First-principles data

When a free-standing HfO₂ slab (parent phase: monoclinic P21/c, orientation: (010), cation layers: 6) (1 O adsorbed as peroxide per 26 Å² cell on each surface) is calculated with one-shot HSE06 on r2SCAN+rVV10 orbitals and geometries (remark: not checked against measurements; the k-mesh can miss a band edge), the ionisation energy I (mean of top and bottom faces) is 9.02 eV, the Eea averaged over the two sides is 3.31 eV and the calculated band-gap energy (counting any surface states) is 5.70 eV.
When a free-standing (001) film of 3 cation layers cut from rutile (P42/mnm) TiO2 (bare, held to its symmetry) is calculated with HSE06 on r2SCAN+rVV10 geometries (remark: this method missed its lab check; keeps its phase only while its symmetry is held; the k-mesh can miss a band edge), the ionization energy from the bulk VBM averaged over both surfaces is 6.53 eV.